Calculated properties

Task: estimate the r2SCAN meta-GGA result for Ba4Zn3Si5 (P-6m2).
Answer: CIELAB lightness L* 66, CIELAB red-green coordinate a* 5, b* coordinate in CIELAB colour space -5 and chroma C* 7